DFT results

YMgRu (No. 14) by DFT (r2SCAN) => unscreened plasma energy of free electrons 2.28 eV, least unscreened plasma energy over polarisations 2.14 eV, lowest plasmon 11.91 eV, plasmonic quality −ε1/ε2 at 633 nm 0.06, sunlight absorbed by an opaque piece 42 %, daylight through a 10 nm film 21 %
YMgPd$_{5}$As$_{2}$ (No. 123) by DFT (r2SCAN) => unscreened plasma energy of free electrons 3.85 eV, least unscreened plasma energy over polarisations 3.36 eV, lowest plasmon 13.18 eV, plasmonic quality −ε1/ε2 at 633 nm 0.46, sunlight absorbed by an opaque piece 39 %, daylight through a 10 nm film 28 %
PtRh$_{5}$Te$_{8}$ (No. 216) by DFT (r2SCAN) => unscreened plasma energy of free electrons 2.31 eV, lowest plasmon 17.85 eV, sunlight absorbed by an opaque piece 48 %, daylight through a 10 nm film 26 %, mean interband ε2 from 800 to 2500 nm 28
Ti$_{5}$Fe$_{3}$ (No. 123) by DFT (r2SCAN) => unscreened plasma energy of free electrons 3.41 eV, least unscreened plasma energy over polarisations 2.35 eV, lowest plasmon 10.06 eV, sunlight absorbed by an opaque piece 42 %, daylight through a 10 nm film 13 %, width of hyperbolic range 0.00 eV
La$_{2}$HfIr$_{4}$Ge$_{3}$ (No. 115) by DFT (r2SCAN) => unscreened plasma energy of free electrons 3.07 eV, least unscreened plasma energy over polarisations 2.38 eV, lowest plasmon 15.34 eV, sunlight absorbed by an opaque piece 52 %, daylight through a 10 nm film 31 %, width of hyperbolic range 0.00 eV
RhPt$_{2}$B (No. 59) by DFT (r2SCAN) => unscreened plasma energy of free electrons 5.11 eV, least unscreened plasma energy over polarisations 3.90 eV, plasmonic quality −ε1/ε2 at 633 nm 0.64, sunlight absorbed by an opaque piece 32 %, daylight through a 10 nm film 27 %, width of hyperbolic range 0.00 eV
KCrBrCl2 (P4/mmm) by r²SCAN+U+rVV10 => unscreened plasma energy of free electrons 2.36 eV, lowest plasmon 1.67 eV, width of clear window above plasmon 3.95 eV, sunlight absorbed by an opaque piece 71 %, daylight through a 10 nm film 98 %, width of hyperbolic range 0.03 eV
GaHfSe (P4/nmm) by DFT (r2SCAN) => unscreened plasma energy of free electrons 4.81 eV, least unscreened plasma energy over polarisations 1.35 eV, lowest plasmon 19.06 eV, sunlight absorbed by an opaque piece 52 %, daylight through a 10 nm film 40 %, width of hyperbolic range 0.37 eV
LaPdAgGe$_{2}$ (No. 119) by DFT (r2SCAN) => unscreened plasma energy of free electrons 5.19 eV, least unscreened plasma energy over polarisations 4.60 eV, lowest plasmon 13.54 eV, sunlight absorbed by an opaque piece 46 %, daylight through a 10 nm film 34 %, width of hyperbolic range 0.00 eV
Zr2PtBe2 (P4/mbm) by DFT (r2SCAN) => unscreened plasma energy of free electrons 3.50 eV, least unscreened plasma energy over polarisations 2.08 eV, lowest plasmon 15.64 eV, sunlight absorbed by an opaque piece 44 %, daylight through a 10 nm film 22 %, width of hyperbolic range 0.00 eV
ZrTiGe$_{2}$Sb$_{2}$ (No. 99) by DFT (r2SCAN) => unscreened plasma energy of free electrons 4.10 eV, least unscreened plasma energy over polarisations 2.32 eV, lowest plasmon 17.52 eV, sunlight absorbed by an opaque piece 48 %, daylight through a 10 nm film 17 %, width of hyperbolic range 0.00 eV
Ta$_{4}$CoGe (No. 124) by DFT (r2SCAN) => unscreened plasma energy of free electrons 2.24 eV, least unscreened plasma energy over polarisations 2.08 eV, lowest plasmon 20.53 eV, sunlight absorbed by an opaque piece 45 %, daylight through a 10 nm film 18 %, width of hyperbolic range 0.00 eV
LaHf$_{4}$Se$_{8}$ (No. 166) by r²SCAN+rVV10 => unscreened plasma energy of free electrons 3.33 eV, least unscreened plasma energy over polarisations 1.39 eV, lowest plasmon 1.47 eV, width of clear window above plasmon 0.55 eV, sunlight absorbed by an opaque piece 62 %, daylight through a 10 nm film 48 %
ScPt$_{2}$Ge (No. 194) by DFT (r2SCAN) => unscreened plasma energy of free electrons 4.47 eV, least unscreened plasma energy over polarisations 2.27 eV, lowest plasmon 14.14 eV, sunlight absorbed by an opaque piece 48 %, daylight through a 10 nm film 39 %, width of hyperbolic range 0.12 eV
Pd$_{2}$PtSn (No. 123) by DFT (r2SCAN) => unscreened plasma energy of free electrons 1.95 eV, least unscreened plasma energy over polarisations 1.88 eV, plasmonic quality −ε1/ε2 at 633 nm 0.19, sunlight absorbed by an opaque piece 36 %, daylight through a 10 nm film 13 %, mean interband ε2 from 800 to 2500 nm 41
La3Ag4Ga2 (C2/m) by DFT (r2SCAN) => unscreened plasma energy of free electrons 3.46 eV, least unscreened plasma energy over polarisations 2.88 eV, lowest plasmon 11.67 eV, plasmonic quality −ε1/ε2 at 633 nm 0.58, sunlight absorbed by an opaque piece 38 %, daylight through a 10 nm film 36 %
ordered W$_{0.5}$Mo$_{0.5}$Rh$_{3}$ (No. 187) by DFT (r2SCAN) => unscreened plasma energy of free electrons 4.68 eV, least unscreened plasma energy over polarisations 4.59 eV, lowest plasmon 10.10 eV, sunlight absorbed by an opaque piece 34 %, daylight through a 10 nm film 6 %, width of hyperbolic range 0.00 eV
LaRh3Pd2 (P6/mmm) by DFT (r2SCAN) => unscreened plasma energy of free electrons 4.64 eV, least unscreened plasma energy over polarisations 4.29 eV, lowest plasmon 9.81 eV, plasmonic quality −ε1/ε2 at 633 nm 0.49, sunlight absorbed by an opaque piece 32 %, daylight through a 10 nm film 20 %
Y$_{3}$TaPd$_{12}$ (No. 123) by DFT (r2SCAN) => unscreened plasma energy of free electrons 3.43 eV, lowest plasmon 9.55 eV, sunlight absorbed by an opaque piece 48 %, daylight through a 10 nm film 16 %, width of hyperbolic range 0.00 eV, mean interband ε2 from 800 to 2500 nm 13
SrZnIn (No. 62) by DFT (r2SCAN) => unscreened plasma energy of free electrons 3.53 eV, least unscreened plasma energy over polarisations 2.89 eV, lowest plasmon 10.92 eV, plasmonic quality −ε1/ε2 at 633 nm 0.15, sunlight absorbed by an opaque piece 42 %, daylight through a 10 nm film 23 %
CoGa$_{3}$ (No. 62) by DFT (r2SCAN) => unscreened plasma energy of free electrons 3.54 eV, least unscreened plasma energy over polarisations 3.41 eV, lowest plasmon 15.05 eV, sunlight absorbed by an opaque piece 47 %, daylight through a 10 nm film 20 %, width of hyperbolic range 0.00 eV
La$_{2}$PdPtZn (No. 11) by DFT (r2SCAN) => unscreened plasma energy of free electrons 3.18 eV, least unscreened plasma energy over polarisations 2.48 eV, lowest plasmon 11.67 eV, plasmonic quality −ε1/ε2 at 633 nm 0.25, sunlight absorbed by an opaque piece 43 %, daylight through a 10 nm film 36 %
LaIrSb$_{2}$ (No. 65) by r²SCAN+rVV10 => unscreened plasma energy of free electrons 2.61 eV, least unscreened plasma energy over polarisations 1.83 eV, lowest plasmon 15.32 eV, sunlight absorbed by an opaque piece 51 %, daylight through a 10 nm film 24 %, width of hyperbolic range 0.00 eV
Sc$_{4}$Rh$_{2}$Pd$_{3}$ (No. 164) by DFT (r2SCAN) => unscreened plasma energy of free electrons 4.03 eV, least unscreened plasma energy over polarisations 3.71 eV, lowest plasmon 10.37 eV, plasmonic quality −ε1/ε2 at 633 nm 0.17, sunlight absorbed by an opaque piece 42 %, daylight through a 10 nm film 36 %